{"compound": "SrHfF₆", "space_group": "R3̄m, No. 166", "method": "hybrid DFT (HSE06)", "remark": "doubtful: it includes the strain energy of another functional's geometry", "ΔE_f [eV atom⁻¹]": -3.96}
{"compound": "In7PAs4Sb2", "space_group": "R3m", "method": "DFT-PBEsol", "ΔE_f [eV atom⁻¹]": -0.13}
{"compound": "RbIF6", "space_group": "R-3m", "method": "DFT-PBEsol", "ΔE_f [eV atom⁻¹]": -2.02}
{"compound": "K3Ag3P2", "space_group": "R-3m", "method": "PET-MAD-S 1.6 (machine-learned potential)", "ΔE_f [eV atom⁻¹]": -0.42}